DFT results

FeCo2Ni (Cmmm), -1.5% biaxial strain in the (001) plane by PBE → longest Fe bond length in the first coordination shell 2.523 angstrom, strain component in the direction normal to (001) 1.388 %
PZO (Amm2) by RPBE → calculated bandgap energy 2.80 eV
ScInN2 (R-3m) by vdW-DF-cx → bulk modulus B_0 189 GPa
ferroelectric LiNbO3 (R3c) by r2SCAN → calculated minimum direct energy gap 4.073 eV [measured: smallest direct gap = 3.9 eV (single crystal, 298 K, direct transition)]
w-boron nitride (P6_3mc) by non-SCC DFTB+LJ (tight binding) (remark: doubtful: it includes the strain energy of another functional's geometry) → total-energy difference E − E_P63/mmc 390.2 meV per atom
INaSiSr2 (P4mm) by r2SCAN → softest optical mode frequency at q = 0 (negative if unstable) 44.64 cm^-1
Co2Pt3Si10 (I4/mmm) by PBEsol → E_form -0.55 eV atom⁻¹
Ni2O6W (P4_2/mnm) by PBE+U → magnetic moment 0.22 μB per atom
Cu2InO4Sc (P-3m1) by PBEsol (remark: doubtful) → hole conductivity effective mass (directional harmonic mean) 2.025 m_0
SbScSe2Te, freestanding sheet by LDA → softest optical mode frequency at q = 0 (negative if unstable) 53.88 cm^-1
GaIn2PSb2 (I-4m2) by PET-OMAD-S (machine-learned potential) → softest optical mode frequency at q = 0 (negative if unstable) 45.65 cm^-1
Cl5Sn, freestanding sheet by optB86b-vdW (remark: doubtful: it includes the strain energy of another functional's geometry) → E_form -0.46 eV atom⁻¹